Computed values

At the MS-PBEl level, Ba3Mg2(101) (P4/mmm) (slab thickness = 8.4 Å) shows a work function of 2.49 eV.

According to optB88-vdW, Sn4SbP2(10-11) (R-3m) (slab thickness = 7.0 Å) has a work function of 4.57 eV.

According to DFT-HSE06, a (001) film of RhPtPd4 (about 13 Å thick (on the ordered crystal's own axes), with Ni for the outermost Pd) (remark: doubtful) has a work function of 4.55 eV.

According to DFT-PBEsol, YVN2(11-20) (P63/mmc) (slab thickness = 7.7 Å) (remark: doubtful) has a work function of 2.86 eV.

According to AM05, Rb4PtAs2(11-20) (R-3m) (slab thickness = 14.5 Å) has a work function of 1.61 eV.

At the DFT-HSE06 level, ZrPS(100) (P4/nmm) (slab thickness = 3.6 Å) (remark: doubtful: this k-mesh is coarse for a metal) shows a work function of 4.70 eV.

At the EV93 level, the (100) surface of WSi2C3 (Imm2) (7.6 Å film) shows a work function of 4.23 eV.

At the mBEEF level, Pt7Ga2Sn(100) (I4/mmm) (slab thickness = 4.0 Å) shows a work function of 5.26 eV.

According to MVS, a film with its surfaces parallel to the (11-20) planes of La6Co2Pd (film thickness ca. 14 Å, Miller–Bravais indices {10-10} in the hexagonal parent, Y substitution at the outermost La positions) has a work function of 2.76 eV.

At the DFT-PBEsol level, the (010) surface of Au3In4Sb2 (Immm) (7.0 Å film) (remark: doubtful: the cell's symmetry or starting geometry may have kept it from a lower structure) shows a work function of 4.31 eV.

According to optB88-vdW, YRu2GeSi(100) (I4mm) (slab thickness = 8.3 Å) has a work function of 4.59 eV.

At the DFT-r2SCAN level, GdNiAl(10-10) (P-62m) (slab thickness = 17.7 Å) shows a work function of 2.98 eV.